formula & functional & calculated band gap [eV] \\
\hline
tetragonal CsO$_{2}$ & HSE06 & 0.00 \\